Simulation summary

HSE03 predicts that C_B in a sheet of BSe (boron monoselenide) (on 1 of 32 sublattice sites) has a VBM depth below vacuum of 3.27 eV. PBEsol predicts that the (001) surface of Sr2TaN3 (C2/c) (12.5 Å film) has a VBM depth below vacuum of 4.09 eV. sX-LDA predicts that a sheet of Mg2Al2S3Te2 (P-3m1) (1 layer) has a VBM depth below vacuum of 5.87 eV. HSE03 predicts that the (11-20) surface of KScSeTe (R3m) (8.2 Å film) has a VBM depth below vacuum of 4.84 eV. HSE06 predicts that the HgZnTe2(100) surface (Pna21) (film thickness 11.5 Å) has a VBM depth below vacuum of 5.53 eV. r²SCAN+rVV10 gives a 2D sheet of WMoSeTe3 (Pmn21) (1 ML) (remark: doubtful) a VBM depth below vacuum of 5.21 eV. PBEsol predicts that the (100) surface of Cs2UO4 (cesium monouranate) (I4/mmm) (film thickness 4.4 Å) has a VBM depth below vacuum of 3.72 eV. PBEsol gives the Pb5Sn2Se7(010) surface (C2/m) (film thickness 13.4 Å) a VBM depth below vacuum of 4.35 eV. HSE06 gives the (110) surface of TlPbBr3 (Cmcm) (12.4 Å film) a VBM depth below vacuum of 6.79 eV. HISS gives the Sn5SSe4(001) surface (I4/mmm) (film thickness 14.8 Å) a VBM depth below vacuum of 4.12 eV. r2SCAN predicts that the AgZn2GaO4(100) surface (I-42m) (film thickness 4.8 Å) has a VBM depth below vacuum of 6.74 eV. r2SCAN gives the LaYP2(10-10) surface (R-3m) (film thickness 10.6 Å) a VBM depth below vacuum of 3.40 eV. PBEsol predicts that the MgHgS2(010) surface (Cm) (film thickness 4.1 Å) has a VBM depth below vacuum of 6.13 eV. r2SCAN gives the Al2GaP2As(010) surface (Imm2) (film thickness 5.9 Å) a VBM depth below vacuum of 5.68 eV. PBEsol gives the Ba2SeTe(11-20) surface (R-3m) (film thickness 4.8 Å) a VBM depth below vacuum of 4.33 eV. r2SCAN gives the CeCo2Ge2(100) surface (I4/mmm) (film thickness 4.0 Å) a VBM depth below vacuum of 4.24 eV. HSE06 predicts that the Sr5SnSe6(010) surface (C2/m) (film thickness 6.5 Å) has a VBM depth below vacuum of 3.54 eV. r2SCAN gives the Li2BrI(110) surface (I-42d) (film thickness 6.4 Å) a VBM depth below vacuum of 6.84 eV. r²SCAN+rVV10 gives the Cu2ZnO3(100) surface (Pmmn) (film thickness 7.8 Å) a VBM depth below vacuum of 4.76 eV. r2SCAN gives Cr_Pd⁰ in a sheet of CrPd2O6 (supercell of 27 atoms) (remark: doubtful) a VBM depth below vacuum of 7.58 eV. PBEsol gives the Ga3PAs2(110) surface (C2221) (film thickness 15.9 Å) a VBM depth below vacuum of 5.00 eV. r²SCAN+D4 predicts that the In3Ga2P3Sb2(010) surface (Cm) (film thickness 8.4 Å) has a VBM depth below vacuum of 5.18 eV. PBEsol predicts that the LiBaGaP2(100) surface (C2/m) (film thickness 5.4 Å) has a VBM depth below vacuum of 3.72 eV. r2SCAN predicts that the RbY2TlS4(11-20) surface (P-6m2) (film thickness 10.0 Å) has a VBM depth below vacuum of 4.40 eV. HISS predicts that the K6AsBi(11-20) surface (P-6m2) (film thickness 14.9 Å) has a VBM depth below vacuum of 2.79 eV. r2SCAN predicts that the (010) surface of Sc2TiO5 (Cmcm) (10.2 Å film) has a VBM depth below vacuum of 7.12 eV. MS1 gives the orthorhombic magnesium tin nitride(100) surface (film thickness 14.8 Å) a VBM depth below vacuum of 4.74 eV. WC predicts that the Mg2Cd3Se2Te3(100) surface (I-4m2) (film thickness 4.5 Å) has a VBM depth below vacuum of 5.75 eV. LDA predicts that the Ba2TeH2(100) surface (I4/mmm) (film thickness 13.0 Å) has a VBM depth below vacuum of 2.71 eV. LDA+U predicts that the (10-10) surface of KFeMo2O8 (P-3m1) (14.8 Å film) has a VBM depth below vacuum of 5.37 eV. r²SCAN+rVV10 predicts that the (010) surface of BaO6Cl2 (Fdd2) (10.0 Å film) has a VBM depth below vacuum of 7.36 eV. PBEsol gives the CdHg2ZnS4(100) surface (I-42m) (film thickness 5.7 Å) a VBM depth below vacuum of 6.12 eV.